First-principles data

monolayer of MoS2, then modified (S replaced by O: 2.9 per nm²), recoil ejection of MoO2 from the surface, kick along the outward normal to the group MoO2 as a whole with ligands that it shared with its neighbours, which has 4 Mo-S and 4 O-Mo bonds to the surface and whose Mo lies 1.66 Å below the highest atom, 1.40 nm² cell at 0 K, one trajectory after a recoil of 19.18 eV; r²SCAN molecular dynamics; largest displacement in the slab (as the MoO2 comes clear): 1.30 Å
initially bare TiN(100), then modified (added F: 1.4 per nm²), recoil ejection of TiF from the surface, kick along the outward normal to the group TiF as a whole, which has 5 Ti-N bonds to the surface and whose Ti lies 1.83 Å below the highest atom, 0.71 nm² cell at 0 K, one trajectory after a recoil of 8.762 eV; r²SCAN molecular dynamics; largest displacement in the slab (as the TiF comes clear): 0.18 Å
F/W(110) at a coverage of 3.5 atoms/nm², recoil ejection of WF from the surface, whole WF group kicked away from the surface along its normal, ligands shared with neighbours included, 10 W-W and 1 F-W surface bonds, W 1.57 Å below the topmost atom, 0.85 nm² slab cell at 0 K, single trajectory, 11.69 eV recoil; r²SCAN molecular dynamics; largest displacement in the slab (as the WF comes clear): 1.23 Å
amorphous Si2N2O terminated by 1.7 NH2, 3.4 OH and 3.4 NH per nm², recoil ejection of NH from the surface, 1.18 nm² cell, 0 K, one simulation of a 10.66 eV kick along the outward normal to the whole NH unit, which is anchored by 2 N-Si bonds and whose N sits 1.94 Å below the top atom; r²SCAN molecular dynamics (remark: a learned potential made the glass); largest displacement in the slab (as the NH comes clear): 1.07 Å
O/Ru(10-10) at a coverage of 13.1 atoms/nm², recoil ejection of RuO from the surface, outward-normal kick to the whole RuO group incl. shared ligands, 8 Ru-Ru, 2 Ru-O and 2 O-Ru bonds to the surface, Ru 1.59 Å below the highest atom, 0.92 nm² cell, 0 K, single trajectory at 10.74 eV recoil; r²SCAN molecular dynamics; largest displacement in the slab (as the RuO comes clear): 0.68 Å
α-cristobalite SiO2(101) with 2.4 OSiMe3 and 2.4 OH per nm², recoil ejection of Si(CH3)3 from the surface, kick along the outward normal to the group Si(CH3)3 as a whole, which has 1 Si-O bond to the surface and whose Si lies 2.25 Å below the highest atom, 1.63 nm² cell at 0 K, one trajectory after a recoil of 9.128 eV; r²SCAN molecular dynamics; largest displacement in the slab (as the Si(CH3)3 comes clear): 0.88 Å
H-terminated Si(110) (initially one H per surface Si) with 0.8 H atoms per nm² replaced by F, recoil ejection of SiF from the surface, COM kick to SiF along the outward normal, E_recoil = 10.1 eV, 3 Si-Si bonds to slab, group's Si at depth 1.31 Å from topmost atom, A_cell = 1.25 nm², T = 0 K, one run; r²SCAN molecular dynamics; largest displacement in the slab (as the SiF comes clear): 0.54 Å
I/Cu(111) at a coverage of 1.5 atoms/nm², recoil ejection of CuI from the surface, whole CuI group kicked away from the surface along its normal, ligands shared with neighbours included, 9 Cu-Cu and 2 I-Cu surface bonds, Cu 2.22 Å below the topmost atom, 0.66 nm² slab cell at 0 K, single trajectory, 5.343 eV recoil; r²SCAN molecular dynamics; largest displacement in the slab (as the CuI comes clear): 0.18 Å